| Formula | Theory | Remark | Bader net charge Q_ads [e] | Work-function difference between the surface with and without the adsorbate, one adsorbate per 1.2 nm² [eV] | Upper end of the adsorbate's harmonic vibrational spectrum [1/cm] |
|---|---|---|---|---|---|
| MoCp(NO) adsorbed on Mo(111) | rev-vdW-DF2 | some starts fell apart, so it may be short-lived | -1.37 | -0.24 | 3135 |